Computed values

r²SCAN predicts that Hf on Y's site next to interstitial O in cubic Y2O3 (Ia-3) (charge +1, on the Y site with 6 O at 2.25 to 2.33 Å) (remark: such values missed their lab check, which had only other elements) has an initial-state chemical shift of the yttrium 3d binding energy for one atom 2.9 Å from the centre of the defect, referenced to the perfect lattice of 0.62 eV, an initial-state chemical shift of the yttrium 3d binding energy for one atom 3.3 Å from the centre of the defect, referenced to the perfect lattice of 0.23 eV, an initial-state chemical shift of the yttrium 3d binding energy for one atom 3.7 Å from the centre of the defect, referenced to the perfect lattice of 0.23 eV and an initial-state chemical shift of the yttrium 3d binding energy for one atom 4.5 Å from the centre of the defect, referenced to the perfect lattice of 0.24 eV.